DFT results

Task: estimate the HSE result for the tantalum nickel silicide TaNi₂Si₂ (I4/mmm) (10 GPa).
Answer: calculated band gap 0.00 eV

Task: estimate the optB86b-vdW result for CuPSe (Pmn2₁) (remark: doubtful: it includes the strain energy of another functional's geometry).
Answer: formation energy -0.02 eV/atom